Simulation summary

According to DFT-r2SCAN, a (110)-oriented film of Ba1 Sr2 Zn1 (thickness t ≈ 8 Å (ordered-cell indices), La substitution at the outermost Ba sites) has a mean density of states in a window of roughly ±0.2 eV centred on EF of 1.212 states/eV per atom.
According to SevenNet-l3i5 (machine-learned potential), Np2 O1 S1 (P4/mmm) has a VRH shear modulus G of 38.37 GPa, a modulus of elasticity (Hill average) of 103.7 GPa, an excess enthalpy over a mechanical mixture of Fm-3m NpS and Fm-3m NpO of 363.6 meV/atom, an isotropic Poisson ratio (VRH) of 0.351, a polycrystalline P-wave velocity of 3.859 km s⁻¹ and a polycrystalline shear wave velocity of 1.848 km s⁻¹.
According to PET-OMAD-S (machine-learned potential), Ir1 Mo2 V1 Zr2 (Cmcm) has a cell volume per atom of 16.8 Å3/atom.
According to DFT (LDA), an arsenic dopant on a selenium site (As_{Se}) in Ag2 Ba1 Ge1 Se4 (I222) (1 of 16 replaced) (remark: doubtful: it includes the strain energy of another functional's geometry) has a substitution energy of 1.10 eV.
According to MACE-MPA-0 (machine-learned potential), Be3 Hg1 Mg1 Te6 Zn1 (Cm) has an excess enthalpy over a mechanical mixture of P3m1 Be3HgZn2Te6 and P3m1 Be3HgMg2Te6 of 4.592 meV/atom.
According to DFT-r2SCAN, Cu substituting for Rh in NbRhCo2 (P4/mmm) (1 in 8) has a cell parameter a of 3.721 Å, a lattice constant c of 3.640 Å, an average bond length at the dopant site (12 nearest neighbors) of 2.598 Å and a ΔV_atom/V_atom of -0.531 %.
According to HSE06+D3(BJ), a neutral Se vacancy (site 3 of 3) in Pt3TeS2Se3 (P3m1) (36-atom cell, from the pure elements) (remark: doubtful: it includes the strain energy of another functional's geometry) has an E_f of 2.60 eV.
According to vdW-DF-cx, the (100) surface plane of Ba2 Mn1 O4 (I4/mmm) (9.8 Å thick film) (remark: not the ground state) has a magnetization M of 0.43 μ_B/atom.